Calculated properties

The reaction Si2H6(g) + H* → SiH3* + SiH4(g) (exchange with a surface group; the molecule's Si atom gives one of its own H atoms to the leaving group, and takes the surface's) at a surface Si atom on H-covered Si(001)-2×1, strained by −3.0% in its plane (2.22 nm² cell) was studied in transition-state theory on HSE06-D3(BJ)//r2SCAN+rVV10 (remark: not checked against measurements), where its log10 of the rate coefficient in s⁻¹ for crossing the barrier out of the adsorbed state at 800 °C equals 4.3 and its log10 of the rate coefficient in s⁻¹ for crossing the barrier out of the adsorbed state at 1000 °C equals 5.7.